According to PBEsol, NaPCO in R3m has a static dielectric constant ε0 of 9.7.
According to LDA, wurtzite lithium iodide has a static dielectric constant ε0 of 4.9. Measurements on LiI (Fm-3m) find a static permittivity of 16.85.
According to PBEsol, LuScP2O8 in I-4m2 has a static dielectric constant ε0 of 10.8.
According to PBEsol, PbCdSe2 in R-3m (remark: doubtful) has a static dielectric constant ε0 of 65.1.